First-principles data

Within hybrid DFT (HSE06), a neutral Hg-on-Zn antisite in HgZnS2 [R3m] (28-atom cell, from the pure elements) is found to have a ΔE_f of 1.36 eV. Within r²SCAN+D4, the neutral point defect H_i in InGa4N5 [Imm2] (30-site supercell, all Δμ = 0 relative to the elemental phases) (remark: doubtful: it includes the strain energy of another functional's geometry) is found to have a ΔE_f of 2.43 eV. Within PET-OMat-S (machine-learned potential), the neutral point defect Vac_N (next to 2 In, 3 Sc and 1 Y) in YSc2InN4 [P2/m] (32-site supercell, all Δμ = 0 relative to the elemental phases) is found to have a ΔE_f of 2.10 eV. Within hybrid DFT (HSE06), a neutral Ag vacancy in AgZn4 [C2/m] (30-atom cell, Zn-rich) (remark: doubtful: it includes the strain energy of another functional's geometry) is found to have a ΔE_f of 0.37 eV.